Computed values

As measured, Si (Fd-3m) at ambient pressure has a thermal conductivity of 157 W/(m K) (intrinsic, pure).
Q: What does PET-OMat-S (machine-learned potential) give for elemental silicon (Si) (C2/m, #12) (at p = 0.5 GPa)?
A: The directionally averaged lattice thermal conductivity κ$_{L}$ at room temperature is 57.69 W m⁻¹ K⁻¹ and the mean phonon thermal conductivity κ$_{ph}$ at room temperature, excluding phonon-isotope scattering is 59.74 W m⁻¹ K⁻¹.

Task: estimate the GW (G₀W₀@r2SCAN) result for MgHg$_{2}$ZnTe$_{4}$ (Pmm2, #25).
Answer: calculated minimum vertical band gap 1.201 eV

Task: estimate the SCAN+rVV10 result for CsRb$_{2}$InCl$_{4}$ (P2/m, #10) (remark: doubtful).
Answer: hole eff. mass (directional harmonic avg.) 2.223 m0

Task: estimate the MS0 result for BaHfAs2O8 (P-3).
Answer: formation energy -2.4 eV atom⁻¹

Q: What does TASK give for CdZn$_{3}$SeTe$_{3}$ (Amm2, #38)?
A: The hole eff. mass (directional harmonic avg.) is 0.293 m0.

Task: estimate the PET-OMat-S (machine-learned potential) result for InAu$_{2}$Sb (R-3m, #166) (uniaxial [1-100] strain of +1.6%) (remark: doubtful: it relaxed to a cell whose proportions differ from the given one's by over 8%).
Answer: E$_{strained}$ − E$_{unstrained}$ -0.091 meV atom⁻¹ and applied uniaxial stress (σ > 0 for tension) -0.062 GPa

Q: What does HSE06 give for Ag$_{4}$IClBr$_{2}$ (I-4, #82)?
A: The calculated minimum vertical band gap is 2.497 eV and the hole eff. mass (directional harmonic avg.) is 0.686 m0.

Task: estimate the rVV10 result for SnHfSSe$_{3}$ (P3m1, #156) (remark: without LO-TO splitting).
Answer: top zone-centre optical mode 300 cm⁻¹

Task: estimate the PBEsol+DMFT result for Ti7GaN2 (Fm-3m).
Answer: largest lasting magnetic moment of any d shell in the paramagnetic regime 0.519 μB, largest instantaneous d-shell moment m$_{inst}$ 1.708 μB and QP mass enhancement 1.318

Q: What does PBEsol give for KRbLaYS4 (P2/m) (remark: doubtful)?
A: The CBM effective mass is 0.59 m0.

Task: estimate the LAK result for Lu$_{6}$In$_{2}$O (Fm-3m, #225).
Answer: N(E) within ~0.2 eV of E$_{F}$ 0.872 states/eV per atom

Task: estimate the r2SCAN result for LaScIn (P4/nmm).
Answer: unit-cell parameter a 4.835 angstrom, lattice parameter c 7.736 angstrom, density 5.484 g/cm^3 and mean distance to the closest neighbouring atom 3.098 angstrom